DFT results

amorphous In-Ga oxide (In:Ga = 1:1), O atom (bonded to 1 In and 2 Ga; 2.53 Å from the defect) at an O vacancy holding one H (charge +1; as H on metal; the missing O was bonded to 1 In and 2 Ga; nearest metals Ga at 1.9 Å, In at 2.2 Å, Ga at 2.4 Å, Ga at 2.9 Å and Ga at 3.5 Å) | r²SCAN (remark: not checked against measurements; a learned potential made the glass; without the cell's charged background, about 0.2 eV higher per unit of positive charge; with the core hole its sign may differ) | initial-state ΔBE(O 1s) vs. the O mean in the defect-free film: 0.47 eV | O 1s BE shift (initial state only, same atom, defective minus pristine): 0.28 eV
reaction Ru(acac)2* → Ru(acac)* + acac* on Al-terminated RuAl(100) precovered with 7.4 Al per nm², 1.61 nm² cell, acac: acetylacetonate | RPBE//rev-vdW-DF2 (remark: the surface itself rearranges) | transition-state energy relative to the separately adsorbed products: 1.58 eV
the reaction H2* + F* → HF* + H* on Ru/Si-terminated CsCl-type RuSi(110) precovered with 15.4 F per nm², 0.97 nm² cell | optB88-vdW//rev-vdW-DF2 (remark: the same calculation in rev-vdW-DF2 missed its lab check on clean surfaces' barriers; the surface itself rearranges; the layer rearranges into a lower form than its reference; an adsorbed state may be short-lived; the layer has a lower arrangement that the search missed; the search may have missed a lower arrangement of the layer; may include a further rebuilding of the surface; the layer is metastable) | reaction barrier referenced to the separately adsorbed reactants: 0.26 eV | transition-state energy relative to the separately adsorbed products: 0.94 eV
In-Ga-Zn oxide (amorphous, 2:1:3 metal atomic ratio), O atom (neighbours Ga at 1.91 Å (which has 4 O), Zn at 1.96 Å (4 O), Zn at 2.04 Å (4 O), Zn at 2.07 Å (4 O); 2.21 Å from the defect) at an O vacancy (charge +2; the missing O was bonded to 2 Ga and 2 Zn; nearest metals Ga at 2.1 Å, Zn at 2.2 Å, Zn at 2.4 Å, Ga at 2.4 Å and Zn at 3.2 Å) | r²SCAN (remark: not checked against measurements; a learned potential made the glass; without the cell's charged background, about 0.2 eV higher per unit of positive charge; with the core hole its sign may differ) | initial-state ΔBE(O 1s) vs. the O mean in the defect-free film: 0.45 eV | O 1s BE shift (initial state only, same atom, defective minus pristine): 0.76 eV